Calculated properties

formula; symmetry; case; theory; remark; result
Mn2AlB2 MAB phase; Cmmm; P on the B site (P(B)), site fraction 1/10; r²SCAN; doubtful; "unit-cell parameter a 2.966 Å; b-axis lattice constant 11.22 Å; lattice parameter c 2.983 Å; average nearest-neighbor distance at the 2-coordinate dopant site 1.947 Å; relative change in volume per atom 11.35 %"
monoclinic Mo2VReS8; Cm; N on the S site (N(S)) (site 6 of 8), site fraction 1/16; rVV10; -; ΔE_sub 0.90 eV
HfZr2Ti2N5; I4mm; (110) surface, 8.9 Å film; r²SCAN; -; calculated energy gap 0.00 eV
tetragonal WPd6Zn; P4/mmm; neutral Zn vacancy (V(Zn)), 32-atom cell, chemical potentials of the pure elements; HSE06; doubtful: it includes the strain energy of another functional's geometry; energy of formation 2.43 eV
rhombohedral Mg5Y; R32; (10-10) facet, 8.0 Å thick film; vdW-DF-C09; -; density of states N(E) averaged over approximately EF ± 0.2 eV 0.777 states/eV per atom
monoclinic VNbO4; C2/m; (110) facet, 7.3 Å thick film; r²SCAN; -; maximum local spin moment 1.566 Bohr magnetons
Sn2GeSi; Cm; neutral Si vacancy (site 3 of 3), 24-atom cell, from the pure elements; PBEsol; -; energy of formation 1.45 eV
orthorhombic InAlS3; Cmc21; sheet, 2 layers thick; HSE06+D3; -; calculated energy gap 3.29 eV